Calculated properties

HISS run on Pt4Zn3Ga [#139], (100)-oriented surface, 10.0 Å slab (remark: doubtful: it includes the strain energy of another functional's geometry) finished: surface energy γ = 1.78 J/m²
rVV10 run on CdSn2ZnO4 [Pm] finished: computed largest energy gap near the Fermi level = 0.617 eV, computed ε(lowest unoccupied) − ε(highest occupied) = 0.617 eV
r2SCAN run on Zr3CN [R3m], Ti substituting for Zr (next to 3 N), 1 in 21 finished: substitutional energy = 0.02 eV
r2SCAN run on Cu2ZnGeTe4 [#82], point defect Ta_Zn, 1 in every 4 substituted finished: cell length a = 6.056 angstrom, lattice parameter c = 12.08 angstrom, doped-site bond distance d_avg, averaged over the 4 nearest neighbours = 2.647 angstrom, volumetric strain based on volume per atom = 1.805 %
HSE06 run on WCo8 [#139] finished: net spin moment = 1.37 μB/atom
rev-vdW-DF2 run on Nb8RuAl3C4 [#44] (remark: doubtful: it includes the strain energy of another functional's geometry) finished: enthalpy of formation = -0.53 eV/atom
N12 run on Mn2PdAu3 [#65], neutral point defect V_Au (next to 4 Au, 6 Mn and 2 Pd), 36-atom supercell finished: DOS within ~0.4 eV of EF = 0.631 states/eV per atom, total magnetization of the cell = 0.000 μ_B, largest local magnetic moment (spin contribution) = 3.876 μ_B
PBEsol run on Zr6CoSe2 [#157], neutral point defect V_Se, 27-atom supercell finished: average outward movement of the atoms coordinating the defect site = 0.019 angstrom, maximum host-atom displacement = 0.064 angstrom
PBEsol run on Ca2Ge3O8 [C2/m], (110) surface, 15.4 Å film finished: surface energy γ = 0.99 J/m²
r²SCAN+SOC run on SnGe3 [Pmm2], (110) surface, 7.1 Å film, hydrogen-capped (remark: doubtful: it includes the strain energy of another functional's geometry) finished: γ (relative to bulk and molecular H2) = 0.450 J/m²
r²SCAN+rVV10 run on ScIrCoSn [F-43m], (110) surface, 8.9 Å film finished: net spin moment = 0.29 μB/atom
MACE-MPA-0 (machine-learned potential) run on CsRbPtC2 [P3m1], (11-20) surface, 8.2 Å film finished: surface energy γ = 0.33 J/m²
PBEsol run on CoPt3Ni2Cu2Al8 [#107] finished: computed band-gap energy = 0.00 eV
HSE06 run on GaAl2N2P [#156], (11-20)-oriented surface, 6.7 Å slab (remark: doubtful: it includes the strain energy of another functional's geometry) finished: surface energy γ = 0.76 J/m²
r2SCAN run on CuCo2Sn2 [#51] (remark: doubtful) finished: enthalpy of formation = 0.04 eV/atom
PBEsol run on HfTi2Ru4Al [#47] finished: DOS within ~0.4 eV of EF = 0.393 states/eV per atom, Hill-averaged shear modulus GH = 107.5 GPa, polycrystalline Young's modulus (Hill) = 278.1 GPa, ΔH_mix relative to Hf3Ru4Al (Pmmm) and Ti3Ru4Al (Pmmm) = 26.05 meV/atom, polycrystalline Poisson's ratio ν (Hill average) = 0.293, speed of sound (longitudinal, polycrystalline) = 6.041 km/s